{"compound": "WSi4C5", "space_group": "R3m, No. 160", "system": "Nb_W defect, 1 in 4", "method": "HSE", "average DOS within approximately ±0.4 eV of the Fermi level [states/eV per atom]": 0.146}
{"compound": "HfZrVS6", "space_group": "Cm, No. 8", "system": "two-dimensional crystal, 1 layer", "method": "LDA", "remark": "doubtful: it includes the strain energy of another functional's geometry", "enthalpy of formation [eV atom⁻¹]": -1.44}
{"compound": "(100) Rb2PdH4 surface", "space_group": "I4/mmm, No. 139", "system": "12.0 Å film", "method": "r²SCAN", "calculated bandgap energy [eV]": 2.89}
{"compound": "(110) TiTaWAl surface", "space_group": "F-43m, No. 216", "system": "9.0 Å film", "method": "PET-OMat-S (machine-learned potential)", "specific surface energy [J/m2]": 2.16}
{"compound": "ordered Ge0.8Si0.2", "space_group": "C2/m, No. 12", "system": "Ga_Si defect, 16.7% Ga", "method": "r²SCAN", "cell length a [Å]": 13.20, "unit-cell parameter b [Å]": 3.980, "length of lattice vector c [Å]": 9.740, "⟨d_NN⟩ (dopant site, 4-fold coordination) [Å]": 2.424, "ΔV/V (per-atom volumes) [%]": 0.465}
{"compound": "HfPdZn4", "space_group": "P6/mmm", "method": "SOGGA11", "average DOS within approximately ±0.4 eV of the Fermi level [states/eV per atom]": 0.337}
{"compound": "Pt2NiCuAl6", "space_group": "Cm", "system": "Zn substituting for Pt (next to 8 Al, 2 Cu and 1 Pt), 1 in 6", "method": "HSE", "remark": "doubtful", "energy of substitution [eV]": 3.24}
{"compound": "Hg6SeTe5", "space_group": "Pm, No. 6", "system": "V_Te[0] defect (site 1 of 5), 24-atom cell", "method": "r2SCANh", "calculated largest eigenvalue gap in the neighborhood of the Fermi level [eV]": 0.402, "calculated energy gap between occupied and unoccupied states [eV]": 0.402}